| Crystal | Case | Method | Result |
|---|---|---|---|
| the second intermediate in the aqueous oxidation of the Ge-Si bond of GeH(SiH3)(OH)-SiH3 (a cluster model of SiGe) by H2O2 with F⁻ | 3 further explicit waters, etchant at 1 mol/L, its parts already together, multistep oxidation; at this point: with the bond whole | ωB97M-V/SMD//B3LYP-D4 | WBI of the Ge–Si bond to the leaving group 0.89; net atomic charge of the germanium centre from intrinsic atomic orbitals 0.36 e; IAO-derived partial atomic charge on the Si being displaced 0.64 e |
| intermediate in the aqueous cleavage of the Ge-Si bond of GeH2-Si on an edge of a ten-atom cage cut from silicon and capped with H, as on a (100) face, with Si elsewhere (a cluster model of SiGe) by OH⁻ | 3 further explicit waters, etchant at 1 mol/L, direct path with no adduct; at this point: with the bond broken and a new group on the center | ωB97M-V/SMD//B3LYP-D4 | WBI of the Ge–Si bond to the leaving group 0.33; net atomic charge of the germanium centre from intrinsic atomic orbitals 0.55 e; IAO-derived partial atomic charge on the Si being displaced -0.30 e; Ge–O Wiberg index for the newly created bond 0.55 |
| transition state in the aqueous cleavage of the Ge-Si bond of GeH(SiH3)(OH)-SiH3 (a cluster model of SiGe) by HF2⁻ with NH4⁺ | 3 further explicit waters, etchant at 1 mol/L, its parts already together, direct path with no adduct; at this point: Ge-F forms, Ge-Si breaks and 2 H transfers | ωB97M-V/SMD//B3LYP-D4 | WBI of the Ge–Si bond to the leaving group 0.07; net atomic charge of the germanium centre from intrinsic atomic orbitals 1.02 e; IAO-derived partial atomic charge on the Si being displaced -0.11 e; Wiberg index of the developing Ge···F bond 0.52 |
| second transition state in the aqueous oxidation of the Ge-Si bond of Ge(OH)3-SiH3 (a cluster model of SiGe) by H2O2 with F⁻ | 3 further explicit waters, etchant at 1 mol/L, its parts already together, multistep oxidation; at this point: Ge-Si breaks | ωB97M-V/SMD//B3LYP-D4 | WBI of the Ge–Si bond to the leaving group 0.68; net atomic charge of the germanium centre from intrinsic atomic orbitals 1.12 e; IAO-derived partial atomic charge on the Si being displaced 0.76 e |
| intermediate in the aqueous cleavage of the Ge-Si bond of Ge(OH)3-SiH3 (a cluster model of SiGe) by F⁻ with NH4⁺ | 3 further explicit waters, etchant at 1 mol/L, its parts already together, associative path; at this point: adduct | ωB97M-V/SMD//B3LYP-D4 | WBI of the Ge–Si bond to the leaving group 0.90; net atomic charge of the germanium centre from intrinsic atomic orbitals 1.33 e; IAO-derived partial atomic charge on the Si being displaced 0.40 e; Ge–F Wiberg index for the newly created bond 0.32 |